{"formula": "Al5 Co2 Ni1 Ru2", "sg": "Amm2, No. 38", "xc": "GGA-PBEsol", "compression modulus [GPa]": 197}
{"formula": "ScMn6Ge6", "sg": "P6/mmm", "case": "Si substituting for Ge (site 3 of 3), 1 in 18", "xc": "GGA-PBEsol", "N(E) within ~0.4 eV of EF [states/eV per atom]": 0.596, "spin polarisation near the Fermi level [%]": 13.69, "net μ_spin per cell [μB]": 32.83, "largest on-site spin moment [μB]": 1.973}
{"formula": "Ta3Pt4", "sg": "I4/mmm", "case": "(110) surface, 11.9 Å film", "xc": "GGA-PBEsol", "N(E) within ~0.2 eV of EF [states/eV per atom]": 0.535}
{"formula": "H1 Li1 O1", "sg": "P4/nmm, No. 129", "case": "neutral H monovacancy (V_H), 24-atom simulation cell", "xc": "rVV10", "net μ_spin per cell [μB]": 1, "largest on-site spin moment [μB]": 0.746}
{"formula": "Al1 Ga3 N4", "sg": "Pmm2, No. 25", "case": "C replacing N (C_N) (next to 1 Al and 3 Ga), 1 of 16 replaced", "xc": "r²SCAN", "a-axis length [Å]": 3.178, "b [Å]": 6.347, "c [Å]": 4.455, "avg. dopant–NN distance (4 neighbors) [Å]": 1.980, "volumetric strain based on volume per atom [%]": 0.914}
{"formula": "Co1 Ga2 Sc4 Zn1", "sg": "R-3m, No. 166", "case": "neutral Ga-on-Sc antisite defect (Ga_Sc) (14-fold site), 32-atom simulation cell", "xc": "r²SCAN", "average outward relaxation of the first-neighbor shell around the defect [Å]": -0.045, "displacement d_max of the most displaced host atom [Å]": 0.069}
{"formula": "Co4 Ga3 Ta1", "sg": "I4/mmm, No. 139", "xc": "GGA-PBEsol", "shear sound speed (polycrystalline) [km/s]": 2.900, "θD from the mean sound velocity [K]": 420.6}
{"formula": "(1 1 0) Fe1 Ga3 Sc4 surface", "sg": "P4/mmm, No. 123", "case": "slab thickness = 4.5 Å", "xc": "MACE-MPA-0 (machine-learned potential)", "surface energy per unit area [J/m2]": 1.19}
{"formula": "(0001) Ba1 Pb3 surface", "sg": "R-3m, No. 166", "case": "slab thickness = 14.3 Å", "xc": "r²SCAN", "surface energy per unit area [J/m2]": 0.37}
{"formula": "S4 Se2 Sn2 Zr1", "sg": "C2/m, No. 12", "xc": "HISS", "calculated band gap [eV]": 1.56}
{"formula": "MnF2", "sg": "Pbcn", "case": "neutral Mn vacancy, 24-atom cell, F-rich", "xc": "r2SCAN+rVV10", "remark": "doubtful: it includes the strain energy of another functional's geometry", "defect formation enthalpy ΔHf [eV]": -4.58}
{"formula": "Ge1 O5 Sn3", "sg": "P2_1, No. 4", "case": "neutral O monovacancy (V_O) (site 2 of 5), 36-atom supercell, elemental reference states", "xc": "r²SCAN", "defect formation enthalpy ΔHf [eV]": 3.48}